First-principles data

crystal & symmetry & method & m$_e$* in the ab plane [m0] & m$_e$*[001] [m0] \\
\hline
Li$_2$TlMnBr$_6$ & No. 148 & r²SCAN+U+rVV10 & 0.97 & 16 \\